DFT results

Task: estimate the PET-OMat-S (machine-learned potential) result for tetragonal Nb<sub>4</sub>O<sub>5</sub> (P4<sub>2</sub>/nmc, no. 137) (-2.4% biaxial (110) strain at constant perpendicular cell length).
Answer: energy relative to the unstrained cell 23.88 meV/atom and mean in-plane stress, positive in tension -13.45 GPa

Task: estimate the r²SCAN result for monoclinic Cd<sub>5</sub>Hg<sub>2</sub>STe<sub>6</sub> (Cm, no. 8) ((001) plane strained biaxially by +1.2%).
Answer: energy relative to the unstrained cell 1.385 meV/atom and mean in-plane stress, positive in tension 0.603 GPa

Task: estimate the PBEsol result for orthorhombic indium(III) tungstate ((001) plane strained biaxially by +3%).
Answer: energy relative to the unstrained cell 6.522 meV/atom and mean in-plane stress, positive in tension 1.963 GPa

Q: What does r²SCAN give for orthorhombic ZrPdSi (Pnma, no. 62) (+4.5% biaxial (001) strain at constant perpendicular cell length)?
A: The energy relative to the unstrained cell is 71.59 meV/atom and the mean in-plane stress, positive in tension is 13.87 GPa.

Task: estimate the r²SCAN+rVV10 result for orthorhombic silicon monotelluride (Cmc2<sub>1</sub>, no. 36) (ε_[001] = -0.75%, uniaxial).
Answer: energy relative to the unstrained cell 0.527 meV/atom and uniaxial stress, positive in tension -0.772 GPa

Task: estimate the MACE-MPA-0+D3(BJ) (machine-learned potential) result for trigonal Sb<sub>4</sub>TeSe<sub>3</sub>Cl<sub>4</sub> (P3m1, no. 156) (-2.4% biaxial (0001) strain at constant perpendicular cell length).
Answer: energy relative to the unstrained cell 7.440 meV/atom and mean in-plane stress, positive in tension -1.696 GPa

Q: What does PBEsol give for orthorhombic K<sub>2</sub>SiAsP (Ima2, no. 46) (ε_[001] = -0.8%, uniaxial)?
A: The energy relative to the unstrained cell is 0.190 meV/atom and the uniaxial stress, positive in tension is -0.256 GPa.

Q: What does PET-OMat-S (machine-learned potential) give for hexagonal Sc<sub>3</sub>As<sub>2</sub>Se (P6<sub>3</sub>/mmc, no. 194) (uniaxial [0001] strain of +3%, laterally clamped)?
A: The energy relative to the unstrained cell is 7.832 meV/atom and the uniaxial stress, positive in tension is 3.996 GPa.

Task: estimate the PBEsol result for tetragonal TiFe<sub>3</sub>Al<sub>2</sub> (P4/mmm, no. 123) ((001) plane strained biaxially by -1.2%).
Answer: energy relative to the unstrained cell 3.834 meV/atom and mean in-plane stress, positive in tension -4.060 GPa

Task: estimate the CHGNet 0.3.0 (machine-learned potential) result for tetragonal barium metatitanate (ε_[110] = +2.4%, uniaxial).
Answer: energy relative to the unstrained cell 4.915 meV/atom and uniaxial stress, positive in tension 4.853 GPa

Q: What does PBEsol give for 36H-SiC (P3m1) (+4.5% uniaxial strain along [0001])?
A: The energy relative to the unstrained cell is 32.72 meV/atom and the uniaxial stress, positive in tension is 21.89 GPa.

Task: estimate the MACE-MPA-0 (machine-learned potential) result for FeSi-type PtAl (uniaxial [110] strain of +1.5%, laterally clamped).
Answer: energy relative to the unstrained cell 2.659 meV/atom and uniaxial stress, positive in tension 3.743 GPa